Computed values

bare Ru(0001), band of the up-and-down vibration of H bonded to three Ru (one mode per cell) at the reacting site before the step C5H5* + H* → CpH (earlier: CpH dissociates at a bond to H), 1.0 nm² cell by PBEsol (remark: such values missed their lab check in r2SCAN+rVV10) => harmonic frequency 1155 1/cm
Si0.5Ge0.5(100)-(2×1):Cl (one Cl per dimer atom), etch step (*Si)SiCl3 + *Ge-Cl → *Si-*Ge + SiCl4(g), where the two that stay were already bonded before the step (SiCl4 leaving, with a neighbour's Cl; once the site has reacted with 2 HCl), site: Si, initial bonds (Å): Cl 2.04, Cl 2.04, Cl 2.04, Si 2.38, bond broken: 2.38 Å, cell area: 1.22 nm² by HSE06-D3(BJ)//r2SCAN+rVV10 with a ωB97M-V cluster correction (remark: r2SCAN+rVV10 missed its lab check on desorption; includes the strain of a crowded layer; may include the relief of strain in an etched pit; one random arrangement of the alloy) => net energy change of the reaction ending in isolated products 0.84 eV, energy required to desorb the volatile reaction product 0.29 eV
hydroxylated monoclinic HfO2 (001) facet with 7.6 μ-OH groups per nm², Mg atom (in C5H5Mg; bonded to 5 C, and to 3 O of the surface) of the adsorbed product of the step O-H* + MgCp2 → O-Mg(C5H5)* + CpH, areal coverage of 0.95 per square nanometer by r2SCAN ΔSCF on r2SCAN+rVV10 geometries (remark: not checked against measurements; the product may have lower forms) => ΔEB(Mg 2p3/2) relative to Mg bonded to 10 C in gas-phase Cp2Mg -1.69 eV, initial-state part of the Mg 2p3/2 shift (relative to Mg bonded to 10 C in gaseous MgCp2) -0.79 eV, final-state (screening) part of the Mg 2p3/2 shift (relative to Mg bonded to 10 C in gaseous MgCp2) -0.90 eV
hydroxylated α-cristobalite SiO2(101) (single silanols, 4.9 OH/nm²), reaction O-H* + SnCl4 → O-SnCl3* + HCl (first ligand exchange), in-plane supercell area of 1.63 nm² by transition-state theory on r2SCAN+rVV10 (remark: this method missed its lab check on barriers; the products lie above the transition state) => log10 of the reaction rate per free site (s⁻¹) from the gas phase at 1 Torr and 100 °C -2.7, log10 of the reaction rate per free site (s⁻¹) from the gas phase at 1 Torr and 200 °C -2.0, log10 of the reaction rate per free site (s⁻¹) from the gas phase at 1 Torr and 300 °C -1.6, log10 of the reaction rate per free site (s⁻¹) from the gas phase at 1 Torr and 400 °C -1.3, log_10 k(100 °C) for barrier crossing by the adsorbed reactant (k in s⁻¹) 1.2, log_10 k(200 °C) for barrier crossing by the adsorbed reactant (k in s⁻¹) 3.5
interstitial H near the interface of ZrO2/SiO2 on Si(001), 1.0 Å into the amorphous ZrO2 from interface 3, the second interface of SiO2 with ZrO2, bonded to 1 O at charge +1, bonded to 2 Zr at charge -1 by HSE06 (remark: one site in one model; the H stays a proton, with its electrons on the stack's own atoms; this method missed its lab check) => Fermi contact coupling of 91Zr at the atom carrying the most spin, charge state 0 47.3 MHz
substitutional Pd on the Mo site in amorphous Mo2C, arithmetic mean over sites by r2SCAN (remark: not checked against measurements; a learned potential made the glass; some hops end in hardly any well; sites were chosen for an easy hop of the host's atom) => ΔE‡ for the hop into a neighboring Mo vacancy 0.45 eV, vacancy-hop activation energy relative to Mo self-diffusion (migration barrier difference minus binding energy) -0.94 eV
Rh in Fm-3m, No. 225, substitutional Bi atom (Bi_Rh) by r2SCAN (remark: not checked against measurements) => solution energy of Bi relative to bulk Bi 0.88 eV
non-crystalline In–Ga–Zn oxide with [In]:[Ga]:[Zn] = 1:2:1, O atom (neighbours Ga at 1.86 Å (which has 4 O), Zn at 2.08 Å (4 O), In at 2.15 Å (6 O), In at 2.42 Å (6 O); 2.62 Å from the defect) at an O vacancy holding one H (charge +1; as H on metal; the missing O was bonded to 1 In and 2 Ga; nearest metals Ga at 1.8 Å, In at 2.3 Å, Zn at 2.8 Å, Zn at 2.8 Å and Zn at 3.1 Å) by r2SCAN (remark: such values missed their lab check; a learned potential made the glass; the sign means little, as η is near 1) => C_Q(¹⁷O) -2.97 MHz, quadrupolar asymmetry parameter ηQ 0.94
surface step NH2* + O* → NH* + OH* on the (100) face of iridium by optB88-vdW//rev-vdW-DF2 (remark: not checked against measurements) => surface reaction energy ΔE, each adsorbate in its own cell 0.20 eV
monoclinic Ga2O3, Mg–F defect pair (Mg_Ga–F_O), charge +1, spin 1/2, on the O site with 3 Ga at a mean 1.91 Å and the Ga site with 6 O at a mean 2.00 Å, about C1 symmetry, nucleus: Ga with 4 O at 1.80 to 1.92 Å, 1.92 Å from the atom with the most spin by HSE06 (remark: the isotropic part lacks core polarization) => ⁶⁹Ga principal hyperfine coupling constant (smallest in magnitude) -71.8 MHz, ⁶⁹Ga principal hyperfine coupling constant (second largest in magnitude) -76.9 MHz, ⁶⁹Ga A-tensor eigenvalue of largest magnitude -80.0 MHz
the gas-phase dissociative electron attachment e⁻ + Pd(OH)(Me-amd) → Pd(Me-amd)⁻ (rearranged) + OH, Me-amd: N,N'-dimethylacetamidinato by B2GP-PLYP-D3(BJ)//ωB97X-D3(BJ) (remark: not checked against measurements) => thermodynamic threshold (T = 0 K) 1.62 eV
tetragonal rutile SnO2, Ni interstitial (Ni_i), charge state +2, 2 unpaired electrons by r2SCAN => on-site force constant of Ni along the softest direction 6.9 eV/Å², on-site IFC of Ni (intermediate axis) 13.1 eV/Å², maximum principal value of the onsite force-constant tensor Φii of the nickel atom 33.4 eV/Å²
the reaction Al(C2H5)2(EtCp)* → Al(C2H5)2* + (EtCp)* on Al-terminated Ni2Al3(10-11) by harmonic transition-state theory on optB88-vdW//rev-vdW-DF2 (remark: the same calculation in rev-vdW-DF2 missed its lab check on barriers) => log10 kb (s⁻¹ per site, unit coverages) at 300 °C 8.9, log₁₀ of the surface reaction probability per collision from the gas phase at 300 °C 0.0
bare GaAs (110) substrate, N atom (bonded to 2 C and Zr; one of 2 alike) of intact adsorbed Zr(NMe2)4, areal coverage of 0.74 per square nanometer by HSE06 ΔSCF on r2SCAN+rVV10 geometries (remark: its lab check passed, but had no case like this) => N 1s BE (vs. E_vac of the adsorbate-free surface, one-point calibration to experiment) 403.20 eV
4H-SiC, Mg–Al defect pair (Mg_Si–Al_Si), 4H polytype, charge 0, spin 3/2, on the hexagonal site of Si and the quasi-cubic site of Si, about Cs symmetry, nucleus: Al with 4 C at 1.96 to 1.99 Å, part of the defect, 1.96 Å from the atom with the most spin by r2SCAN on HSE06 geometries (remark: the isotropic part lacks core polarization) => a_iso(²⁷Al) -8.61 MHz, ²⁷Al anisotropic hyperfine constant b (A∥ = a + 2b) 1.07 MHz
aqueous Si-N bond scission in Si(NHSiH3)2(NH2)-NHSiH3 (a cluster representing silicon nitride) by H3PO4 in the presence of H3O⁺, 3 additional explicit water molecules, 1 M preassociated etchant, associative pathway by PBE0-D3(BJ)/SMD//B3LYP-D4 (remark: this method missed its lab check; ωB97M-V's Si-N barriers are far below those from measured etch rates) => overall free-energy barrier ΔG‡ (25 °C, largest climb from the reactants or any earlier minimum) 44.4 kJ mol⁻¹, log10 of the Eyring rate constant per bond (s⁻¹) at 25 °C and 1 M preassociated etchant 5.0
near-interface N_O in an a-HfO2/a-InGaZn4O7 stack, distance to interface 2 = 1.9 Å, in a-InGaZn4O7, nearest neighbors 1 × Ga, 1 × In, 2 × Zn by HSE06 (remark: one site in one model; the glass itself may hold the carrier; a nearby site is lower; a lower state of another sort isn't counted; includes a wider rearrangement of the stack; not converged with the cell's size; this method missed its lab check) => Fermi level above the amorphous InGaZn4O7 VBM at which charge states +5 and -1 have equal formation energy 1.84 eV, E_CBM(a-InGaZn4O7) − ε(+5/-1) 0.63 eV, Fermi level above the amorphous HfO2 VBM at which charge states +5 and -1 have equal formation energy 1.86 eV, E_CBM(a-HfO2) − ε(+5/-1) 3.69 eV
H_i in a-In-W-O (In:W = 14:1), 156-atom cell, configuration 4 by r2SCAN (remark: a learned potential made the glass; not checked against measurements; the RPA puts such levels lower in energy; the trap may ionise in a larger cell) => energy of the conduction band minimum relative to the (+1/-1) transition level, between each charge state's most favourable site -0.82 eV
α-phase Ga2O3 (space group R-3c) with 3.12% of the Ga atoms replaced by Hf (1.3×10²¹ cm⁻³), without spin-orbit coupling, periodic arrangement of neutral dopant atoms, undoped bulk r2SCAN cell dimensions by LAK on r2SCAN geometries (remark: not checked against measurements) => ΔE_VBM (doped minus undoped, host cores aligned) -0.063 eV, Bloch spectral weight of the VB edge 96 %, percentage contribution of hafnium to the valence band maximum (VBM) 0.1 %, dopant-induced CB edge shift (host-core reference) 0.048 eV, spectral weight PKm(k) of the conduction band edge state 98 %, hafnium character of the conduction band edge 0.6 %
antimony atom replacing selenium in a free-standing 1T-SnSe2 monolayer by HSE06 (remark: the defect holds the carrier little better than the perfect sheet does; the same atoms are lower as another defect; such values missed their lab check) => double donor level (2+/+) above Ev -0.32 eV, double donor level (2+/+) below Ec 1.85 eV, position of the +2/+1 defect transition level relative to E_vac -6.90 eV
gaseous SiO(OH)2, name: dihydroxooxosilicon by binary-encounter-Bethe (BEB) theory on G0W0 levels//ωB97X-D3(BJ) (remark: not checked against measurements) => total EI cross section (12 eV) 0.0849 Å², total EI cross section (15 eV) 0.659 Å², total EI cross section (20 eV) 2.21 Å², total EI cross section (30 eV) 4.70 Å², total EI cross section (50 eV) 7.13 Å², total EI cross section (70 eV) 7.93 Å²
amorphous gallium-zinc oxide (1:5 Ga:Zn), Zn atom (bonded to 4 O at 1.96 to 2.06 Å), sample 3, generated by quenching, no defect introduced by LAK on r2SCAN geometries (remark: such values missed their lab check; a learned potential made the glass) => ⁶⁷Zn quadrupole coupling constant (C_Q) -19.4 MHz
SiCl2(NH2)2 + NH3 → SiCl(NH2)3 + HCl (gas-phase protonolysis) by r2SCAN-D4//ωB97X-D3(BJ) (remark: the same calculation in ωB97M-V missed its lab check on activation energies; the saddle lies below the separated products) => singlet TS enthalpy relative to isolated reactants (T = 298 K) -7.1 kJ mol⁻¹
gas-phase abstraction Ti(CH3CH(CH3)O)4 + OH → Ti(CH3CH(CH2)O)(CH3CH(CH3)O)3 + H2O by transition-state theory with Eckart tunneling on r2SCAN-D4//ωB97X-D3(BJ) (remark: not checked against measurements; overstated, as the saddle lies below the reactants) => common logarithm of the high-pressure limiting rate coefficient in cm³ molecule⁻¹ s⁻¹ at 100 °C -9.3, common logarithm of the high-pressure limiting rate coefficient in cm³ molecule⁻¹ s⁻¹ at 200 °C -9.4, common logarithm of the high-pressure limiting rate coefficient in cm³ molecule⁻¹ s⁻¹ at 300 °C -9.7, common logarithm of the high-pressure limiting rate coefficient in cm³ molecule⁻¹ s⁻¹ at 400 °C -10.2